When t-phase ZrO2 (P42/nmc) with 6.25% Nd (cation-site basis) and 1.56% compensating O vacancies (O-site basis) (Zr30Nd2O63 SQS supercell, one configuration, matched to the polar phase's (001) plane at -2% biaxial strain, own lowest-energy orientation) is calculated with r2SCAN+rVV10, the average Z*_Born(Nd) is 4.16 e, the average Z*_Born(Zr) is 5.43 e and the average Z*_Born(O) is -2.72 e.